First-principles data

When MgPd2Au5 (space group Pbam) is calculated with r²SCAN, the electrons per atom (filled shells, Pd 4d) is 9.5, the band centre from the Fermi level (filled shells, Pd 4d) is -2.32 eV, the electrons per atom (filled shells, Au 5d) is 9.8 and the band centre from the Fermi level (filled shells, Au 5d) is -4.26 eV.